Calculated properties

1. gaseous AlH2(SiMe3), name: dihydrido(trimethylsilyl)aluminium: ωB97M-V//ωB97X-D3(BJ) Si 3p character of the vertically ionized orbital 33 %, Al 3p character of the vertically ionized orbital 24 %, H 1s character of the vertically ionized orbital 21 %, C 2p character of the vertically ionized orbital 12 %, share of the vertical-ionization hole orbital not accounted for by the isolated atoms' occupied shells 5 %, RMS radius of the vertically ionized orbital 2.1 angstrom
2. gaseous SiHClI, name: chloroiodosilyl radical: ωB97M-V//ωB97X-D3(BJ) Si 3p character of the vertically ionized orbital 43 %, I 5p character of the vertically ionized orbital 21 %, Si 3s character of the vertically ionized orbital 16 %, Cl 3p character of the vertically ionized orbital 11 %, H 1s character of the vertically ionized orbital 5 %, RMS radius of the vertically ionized orbital 2.0 angstrom